BaCdAlF7 [P2/c] by r²SCAN+rVV10 -> mean atomic volume 13.1 Å³ per atom